CoSbTe (P21/c) by r2SCAN meta-GGA → volume 20.9 Å³/atom
InSb3O6 (P21) by r2SCAN+rVV10 → volume 16.8 Å³/atom
ZnBeTe2 (I-42d) by r2SCAN+rVV10 → volume 25.1 Å³/atom
Zn2CdSe2Br2 (P-4m2) by r2SCAN meta-GGA → volume 27.8 Å³/atom